Within PBEsol on HSE06 geometries, substitutional Y in Si (charge 0, spin 1/2, about C1 symmetry, nucleus: Si with 4 Si at 2.35 to 2.36 Å, 5.32 Å from the atom with the most spin) (remark: sensitive to the k-mesh; the isotropic part lacks core polarization) is found to have a Si-29 contact hyperfine constant of -20.3 MHz and an anisotropic part b of the silicon-29 hyperfine interaction (where A∥ = a + 2b) of -1.85 MHz.